First-principles data

[r²SCAN] Au3KTe2 in No. 12: density ρ = 9.02 g/cm3, cohesion energy = 2.94 eV/atom, electronic density of states at the Fermi level N(E_F) = 0.063 per eV per atom
[r²SCAN] BCTi2 in No. 166: heat of formation = -0.9 eV/atom
[r2SCAN+rVV10] Ge2O5Rb2 in No. 155: V/N = 19 Å3/atom
[r²SCAN] NPdScZr in No. 63: rms Fermi velocity = 3.06 10⁵ m/s, maximum-to-minimum plasma frequency ratio = 1.82
[DD-r2SCANH with spin-orbit coupling] KNbSe2 in No. 186: lowest direct band-to-band transition energy minus band gap in DD-r2SCANH = 0.16 eV
[r²SCAN] Na2O3Ti in No. 15: computed energy gap = 4.2 eV
[r²SCAN] IrLiRu2 in No. 156: heat of formation = 0.0 eV/atom
[phonons alone in r2SCAN, at 300 K] Cu6KSe5 in No. 115: electron mean free path λ at 300 K (r2SCAN) = 3.9 nm
[r2SCAN+U] Cr3O4 in No. 141: V/N = 10 Å3/atom
[r2SCAN+rVV10] O3PbSr in No. 161: magnetization M = 0.0 μ_B/atom
[vdW-DF3-opt2] CdF4K2 in No. 139: magnetization M = 0.0 μ_B/atom
[r²SCAN] BaMg3Rh2 in P4/nmm: V/N = 26 Å3/atom
[G0W0 from r2SCAN (with r2SCAN's spin-orbit coupling added)] AlI4Na in No. 82: computed lowest direct energy gap at the G0W0 level including spin–orbit interaction = 5.90 eV, computed direct QP gap minus fundamental QP gap (G_0W_0, SOC included) = 0.00 eV
[r2SCAN+rVV10] Br3IZn in No. 70 (remark: without LO-TO splitting): highest phonon wavenumber at q = 0 (without LO–TO splitting) = 237 cm^-1
[r²SCAN] PtRa2 in No. 186: density ρ = 7.25 g/cm3, formation energy with respect to competing phases = -62 meV/atom, cohesion energy = 3.51 eV/atom, electronic density of states at the Fermi level N(E_F) = 0.41 per eV per atom
[r²SCAN] half-Heusler MgPtSb in F-43m: magnetization M = 0.0 μ_B/atom
[r2SCAN+rVV10] BiBrIKSr in No. 129: magnetization M = 0.0 μ_B/atom
[r²SCAN] MoO5Ra2 in No. 33: V/N = 17 Å3/atom
[HSE] LuAgSe2 in R-3m: V/N = 24 Å3/atom
[r2SCAN+D4] I2Te2Zn3 in No. 26: electron effective mass m* = 0.21 m₀
[r²SCAN] Ca3N in C2/m: V/N = 27 Å3/atom
[r²SCAN] SrOsO3 in Pm-3m: largest atomic magnetic moment = 0.85 Bohr magnetons, J_s = 0.00 T, absolute DOS spin polarization at E_F = 0.0 %, E(lowest non-FM order) − E(FM) = -8 meV per magnetic atom
[r²SCAN] HLiO2Pb in No. 31: density ρ = 6.65 g/cm3, formation energy with respect to competing phases = 9 meV/atom, cohesion energy = 3.94 eV/atom
[a calculation of effective masses (r2SCAN on HSE06's structure, without spin-orbit coupling)] Ba2CdWO6 in R-3: r2SCAN-calculated average m_h* = 0.97 m₀, DOS effective mass of electrons m_de = 4.12 m₀, electron effective mass in the lightest direction = 1.96 m₀, maximum directional electron effective mass = 2.05 m₀, energy separation to the next conduction band at the CBM = 0.65 eV, m*_DOS,h = 7.91 m₀
[GGA-PBEsol] BeHfSi in No. 194: computed energy gap = 0.0 eV
[r2SCAN+rVV10] MgSe2 in Pnnm: mean LO-phonon energy E_LO = 37 meV, zero-frequency permittivity ε(0) used in polaron modelling = 9.7
[r²SCAN] HLiS in No. 40: magnetization M = 0.0 μ_B/atom
[HSE06+D3] CaI2 in No. 164: computed energy gap = 4.4 eV; vs observed: band gap = 6.0 eV
[r²SCAN] CPbY3 in No. 221: magnetization M = 0.0 μ_B/atom
[r2SCAN+rVV10] Ge4S7SeSr4 in No. 4: formation energy with respect to competing phases = 31 meV/atom
[r2SCAN+rVV10 with independent particles and HSE06's gap, where absorption reaches 1 per μm] Br3LuSe2W in No. 147 (remark: by direct transitions alone, 0.20 eV above the indirect gap): optical absorption edge taken at α = 1 μm⁻¹ = 1.82 eV
[r2SCAN+rVV10] Br4SrZn in No. 121: heat of formation = -1.7 eV/atom